Within PBE0, Lu8NbO48Ra16Ta7 in Fm-3m, no. 225 is found to have a calculated band gap of 5.71 eV.